Simulation summary

- Zr2Nb2Zn (P4/mmm): anisotropic Eliashberg theory in r2SCAN T_c (anisotropic Eliashberg, r2SCAN, any SOC correction included) 6.6 K
- Sc3ZrC3O (Pm-3m), spin-orbit: if heavy: anisotropic Eliashberg theory in r2SCAN T_c (anisotropic Eliashberg, r2SCAN, any SOC correction included) 2.4 K